Simulation summary

r2SCAN predicts that orthorhombic Ir₂Zn₅Ga (#71) has a principal component of the electric field gradient at the iridium site of -11.9 ×10²¹ V/m², an EFG asymmetry (Ir) of 0.40, a magnitude of e²qQ/h at the Ir site of 236 MHz and a frequency of the uppermost Ir NQR line of 121 MHz.

When La3CuGeSe7 (P63) is measured, the band gap is 2.0 eV (hexagonal, approximate value). G0W0 and the Wannier-Mott model, for the lowest exciton, which may be dark or indirect predicts that hexagonal La₃CuGeSe₇ (#173) (on the r2SCAN+rVV10 structure) (remark: with the binding by the Wannier–Mott model) has a computed opt. band gap of 2.30 eV.

r2SCAN predicts that orthorhombic La₂CeCuS₅ (#36) has a principal component of the electric field gradient at the copper site of 3.70 ×10²¹ V/m², an EFG asymmetry (Cu) of 0.03, a magnitude of e²qQ/h at the Cu site of 19.7 MHz and a frequency of the uppermost Cu NQR line of 9.83 MHz.

r2SCAN+rVV10 with HSE06 band edges gives a W-on-Hf substitution in CdI2-type HfS₂ (in the growth that favours it most) an E_f(q = +1, EF = E_VBM) of 1.03 eV.

r2SCAN gives orthorhombic EuYbPd₂Pb₄ (#38) a DOS at the Fermi level (SOC included) of 0.74 per eV per atom.

r2SCAN predicts that tetragonal LaCoGaN (#129) (remark: The state that began with all its spins parallel has lost its moments, and lies 1.1 meV per spin above this order in r2SCAN, which is far less than parallel spins do in the model. So its spins don't follow the model, and none of these values can be relied on) has a Curie-Weiss temperature θCW of -270 K.

HSE06 predicts that a S-on-F substitution in orthorhombic PtF₄ (#43) (site 16b at 0.12 0.09 0.26) has a (0/-) charge transition level above the VBM of 3.05 eV and a (0/-) charge transition level below the CBM of 0.38 eV.

r2SCAN + spin-orbit coupling gives Ni3Rh4Ir (C2/m) a magneto-crystalline anisotropy energy density K_MCA of 0.41 MJ/m³, a magnetocrystalline anisotropy (MCA) of 0.052 meV per magnetic atom, a magnetic anisotropy field HK of 1.8 T, a magnetic hardness parameter κ of 1.28 and a BH_max limit of 62 kJ/m³.

r2SCAN+rVV10 gives the 193Ir Mössbauer spectrum of SrCaIrAl (R3m) a quadrupolar splitting for Ir of 1.00 mm/s, a principal component of the electric field gradient at the iridium site of 6.50 ×10²¹ V/m² and an EFG asymmetry (Ir) of 0.00.

r2SCAN gives monoclinic Ca₂GaNbO₆ (#12) a m* (hole polaron) of 7.7 m_0.

r2SCAN + spin-orbit coupling gives Pd2Sb (Cmc21) (remark: The undoped crystal's own electrons and holes change the coefficient by 10 μV/K or more up to 10²¹ per cm³ at 300 K, up to 10²¹ at 600 K and up to 10²¹ at 900 K, and the second set's often at heavier doping and lower temperature too. Those values, of which some even have their sign reversed, hang on the overlap, and on giving electrons and holes the same relaxation time. HSE06 gives these bands no gap) a thermoelectric power of the undoped crystal at room temperature of -1 uV/K and a thermoelectric power of the undoped crystal at 900 K of 8 uV/K.

r2SCAN+rVV10 gives orthorhombic IrSi(101) grown on cubic PbSe(100) (remark: this method failed a lab check: work of separation) a work of separation of 1.06 J m-2.

r2SCAN+U gives cubic Sr₂CoNbO₆ (#225) (at 600 K) a heat-carrier mean free path (median) of 2.3 nm, a median group velocity of heat-carrying phonons of 3.6 km s⁻¹ and a median phonon scattering time for heat-carrying modes of 0.66 ps.

r2SCAN gives tetragonal Nb₃Ir₂Pt (#123) a principal component of the electric field gradient at the iridium site of 5.48 ×10²¹ V/m², an EFG asymmetry (Ir) of 0.00, a magnitude of e²qQ/h at the Ir site of 108 MHz, a frequency of the uppermost Ir NQR line of 54.1 MHz, a principal component of the electric field gradient at the platinum site of -5.93 ×10²¹ V/m² and an EFG asymmetry (Pt) of 0.00.

r2SCAN gives amorphous ScO₁.₀₉N₀.₂₇/SiGe (remark: a learned potential made the glass; this method failed its lab check) a mass density of the insulator of 3.675 g/cm³ and an insulator ε∞ of 4.837.

r2SCAN+rVV10 gives orthorhombic YSe₂S (#63) a T_lum (film thickness 10 nm) of 53 %.

r2SCAN predicts that 197Au Mössbauer spectroscopy of cubic GdAuPb (#216) has a quadrupolar splitting for Au of -0.02 mm/s, a principal component of the electric field gradient at the gold site of -0.17 ×10²¹ V/m² and an EFG asymmetry (Au) of 0.00.

r2SCAN predicts that tetragonal Ta₂Ir₂InSb (#122) has a principal component of the electric field gradient at the iridium site of 8.17 ×10²¹ V/m² and an EFG asymmetry (Ir) of 0.93.

r2SCAN with HSE06 band edges predicts that a Mn-on-Cu substitution in chalcopyrite CuGaSe₂ (in the growth that favours it most) (remark: further charges may be stable) has an E_f(q = +1, EF = E_VBM) of -0.31 eV.

HSE06 + spin-orbit coupling predicts that electron carriers in monoclinic SrLa₂WO₇ (#14) (remark: The electrons are so heavy that they may hop rather than move in bands, which the calculation assumes) has a highest power factor normalised by the relaxation time at room temperature of 7.7 ×10¹⁰ W/(m K² s).

r2SCAN predicts that IrNb3S6 (P6322) has a principal component of the electric field gradient at the iridium site of -4.94 ×10²¹ V/m², an EFG asymmetry (Ir) of 0.00, a magnitude of e²qQ/h at the Ir site of 97.4 MHz and a frequency of the uppermost Ir NQR line of 48.7 MHz.

r2SCAN with HSE06's shift gives amorphous Sb₂₁Se₆₀Te₁₉ a computed Tauc band gap of 1.251 eV and a n at 1550 nm of 3.186.

r2SCAN with HSE06 band edges predicts that a Nb-on-Zr substitution in orthorhombic Zr₂WO₄(PO₄)₂ (#60) (in the growth that favours it most) (remark: further charges may be stable) has an E_f(q = +1, EF = E_VBM) of -2.81 eV and an E_f(q = 0, EF = E_VBM) of 1.06 eV.

r2SCAN + spin-orbit coupling gives electrons in ZrGeTe (P4/nmm) (remark: The undoped crystal's own electrons and holes change the coefficient by 10 μV/K or more up to 10²¹ per cm³ at 300 K, up to 10²¹ at 600 K and up to 10²¹ at 900 K, and the second set's often at heavier doping and lower temperature too. Those values, of which some even have their sign reversed, hang on the overlap, and on giving electrons and holes the same relaxation time. r2SCAN can close a real gap. HSE06 gives these bands no gap) a Seebeck coefficient (1e+18 cm⁻³ doping, 900 K) of 1 uV/K, a Seebeck coefficient (1e+19 cm⁻³ doping, 900 K) of 1 uV/K, a Seebeck coefficient (1e+20 cm⁻³ doping, 900 K) of 1 uV/K and a Seebeck coefficient (1e+21 cm⁻³ doping, 900 K) of 3 uV/K.

r2SCAN gives monoclinic Na₂ZnGe₂S₆ (#9) a square root of the per-axis mean-square displacement (MSD) of Na at 0 K of 0.085 Å, a square root of the per-axis mean-square displacement (MSD) of Zn at 0 K of 0.051 Å, a square root of the per-axis mean-square displacement (MSD) of Ge at 0 K of 0.043 Å and a square root of the per-axis mean-square displacement (MSD) of S at 0 K of 0.058 Å.

HSE06 with a spin-orbit shift predicts that HfS2 on Bi2Te2Se has a computed energy gap of Bi₂Te₂Se of 0.506 eV and a computed energy gap of HfS₂ of 2.007 eV.

r2SCAN predicts that hexagonal CaIr₂Al₉ (#191) has a magnitude of e²qQ/h at the Ir site of 85.5 MHz and a frequency of the uppermost Ir NQR line of 42.7 MHz.

HSE06 + spin-orbit coupling gives electron carriers in triclinic Cs₂Li₂TiO₄ (#2) a Seebeck coefficient (1e+21 cm⁻³ doping, 300 K) of -16 uV/K.

r2SCAN + spin-orbit coupling gives tetragonal NbFe₉Al₂ (#123) a magneto-crystalline anisotropy energy density K_MCA of -0.37 MJ/m³ and a magnetocrystalline anisotropy (MCA) of -0.038 meV per magnetic atom.

r2SCAN with HSE06 band edges predicts that a vanadium-on-Al substitution in Ruddlesden-Popper SrLa₂Al₂O₇ has a zero-phonon transition energy for electron capture by the q = +2 defect of 2.20 eV, a Franck-Condon shift dFC for capture of an electron by a center of charge +2 of 0.98 eV, a ⟨ħω⟩ (e⁻ capture, initial q = +2) of 79 meV, a Huang–Rhys factor (lower bound) for electron capture in the +2 charge state of 12.3, a classical nonradiative multiphonon (NMP) barrier for electron capture in charge state +2 of 0.39 eV and a PL band maximum ħω_max for radiative capture of a CBM electron in charge state +2 of 1.23 eV.

r2SCAN predicts that NiGaCr4Se8 (F-43m) has a Curie-Weiss temperature θCW of 48 K.

r2SCAN gives tetragonal WFe₂Ni (#123) a universal anisotropic index of 11.